1. As1 Ba1 Li2 Mg1 O8 P1 (space group P3): r2SCAN (remark: doubtful: it includes the strain energy of another functional's geometry) formation energy referenced to the P-3 phases of Li2BaMgP2O8 and Li2BaMgAs2O8 5.772 meV/atom